First-principles data

The (11-20) surface of CaPtAl2 (R3m) (8.6 Å film) was studied in HSE (remark: doubtful: it includes the strain energy of another functional's geometry), where its specific surface energy equals 1.22 J/m².